DFT results

Compound	Space group	System	Theory	Remark	Result
ordered AlAs0.8Sb0.2	Imm2	neutral vacant As site (VAs) (site 1 of 2), 30-atom cell, chemical potentials of the pure elements	HSE06	-	formation energy 4.42 eV
MgZrN2	-	(001)-oriented slab, ~11 Å slab cut parallel to {11-20} of the hexagonal parent structure, with Cd occupying the outermost Mg sites	r2SCAN	-	EA 2.38 eV
In4Ga3As2Sb5	P1	neutral In-on-As antisite defect (InAs) (next to 4 Ga and 2 In), 28-atom cell, chemical potentials of the pure elements	PET-OMAD-S (machine-learned potential)	-	formation energy 0.20 eV
HfSn2GeO8	Cmmm	-	PBEsol	-	theoretical VBM–CBM gap 1.76 eV
ThZn4	I4/mmm	(100) surface, 6.3 Å film	HSE06	-	work function Φ 3.94 eV
Rh2O3(II)-type gallium oxide	-	(010)-oriented surface, 7.5 Å thin film	HSE06	-	surface energy σ 1.57 J/m²
CsCl-type CoSi	Pm-3m	-	r2SCAN+rVV10	-	mean density of states in a window of roughly ±0.4 eV centred on E_F 0.494 states/eV per atom; spin polarization near the Fermi level -64.31 %; maximum spin magnetic moment on a single atom 0.960 Bohr magnetons
Sr2TlInI6	R3	neutral vacant Sr site (VSr) (site 1 of 2), calculated in a cell of 30 atoms	HSE06	-	average outward relaxation of the first-neighbor shell around the defect 0.232 Å; largest atomic shift in the host crystal 0.860 Å
silver zinc phosphate	I-4	(100)-oriented surface, 7.7 Å thin film	LDA	-	EA 5.21 eV
V2Te	P4/nmm	Br replacing Te (Br_Te), 1 out of 8	LDA	doubtful: it includes the strain energy of another functional's geometry	energy of substitution -0.40 eV
Na3Ba3PBi2	P31m	neutral F in an interstitial position (F_i), 27-atom cell, chemical potentials of the pure elements	r2SCAN+rVV10	-	formation energy -4.36 eV
PtNi5Al6	Pmmm	neutral O in an interstitial position (O_i), 24-atom cell, chemical potentials of the pure elements	HSE06	doubtful: it includes the strain energy of another functional's geometry	formation energy -1.14 eV
TaWMo4Al2	R-3m	(11-20)-oriented surface, 11.1 Å thin film	PBEsol	-	surface energy σ 2.51 J/m²
rock-salt InAs	Fm-3m	Cu substituting for In, 1 in 16	HSE06	-	mean density of states in a window of roughly ±0.4 eV centred on E_F 0.453 states/eV per atom
CdZn2S2Se	P6_3mc	-	PBEsol0	-	theoretical maximum bandgap in the neighbourhood of the Fermi energy 2.982 eV; theoretical energy of the lowest unoccupied state relative to the highest occupied state 2.982 eV
La6ZnGa5	Immm	(001) surface, 7.9 Å film	PBEsol	-	⟨d_NN⟩ 3.162 Å; vertical distance between the film's topmost and bottommost nuclei 5.448 Å; minimum distance between any two atoms 3.147 Å
V3Mo	Cmcm	(110)-oriented surface, 9.8 Å thin film	PBEsol	-	mean density of states in a window of roughly ±0.2 eV centred on E_F 1.352 states/eV per atom
Cd6TeSe5	P1	-	PBEsol	-	V/N 25.8 Å3/atom
Ba5Ca	P4/mmm	-	vdW-DF-cx	-	mean density of states in a window of roughly ±0.2 eV centred on E_F 0.987 states/eV per atom
Cu3Sn	I4/mmm	(100)-oriented surface, 5.7 Å thin film	PBEsol	-	surface energy σ 1.27 J/m²
CuIrS2	P2_1/m	(010)-oriented surface, 12.5 Å thin film	PBEsol	-	EA 5.00 eV
TiNb3C2N2	R3m	neutral vacant N site (VN) (next to 3 Nb and 3 Ti), 32-atom cell, chemical potentials of the pure elements	r2SCAN	-	formation energy 2.15 eV
Hf5In3	P4/mmm	(110)-oriented surface, 4.3 Å thin film	HSE06	-	theoretical VBM–CBM gap 0.00 eV
AgInHfS4	Imma	neutral vacant Hf site (VHf), 56-atom cell, chemical potentials of the pure elements	PBEsol	-	formation energy 8.35 eV
K2LiScCl6	I4/m	-	PBEsol	-	formation energy from the elements -2.10 eV per atom
AgSnMnTe3	P2_1/m	(010)-oriented surface, 8.1 Å thin film	HSE06	-	theoretical VBM–CBM gap 0.00 eV
Sc8GeAs5	I-4	Sb replacing As (SbAs) (site 1 of 2), 1 out of 10	SCAN+rVV10	-	mean density of states in a window of roughly ±0.4 eV centred on E_F 0.837 states/eV per atom
zinc metasilicate	Ibam	Sb replacing Si (SbSi), 1 out of 8	PBEsol	-	energy of substitution 5.99 eV
Y3PdPtCd4	Cm	-	r2SCAN	-	V/N 23.0 Å3/atom
Rh2NiGa3	P4/mmm	Zn replacing Ga (ZnGa) (14-fold site), 1 out of 12	r2SCAN+rVV10	-	mean density of states in a window of roughly ±0.4 eV centred on E_F 0.392 states/eV per atom
Au5SiSb	P4/mmm	neutral Sb self-interstitial (Sb_i), 28-atom cell, chemical potentials of the pure elements	r2SCAN-L	doubtful: it includes the strain energy of another functional's geometry	formation energy 2.85 eV
ZrNbTi6Si8	P2/m	-	LDA	-	mean density of states in a window of roughly ±0.4 eV centred on E_F 0.623 states/eV per atom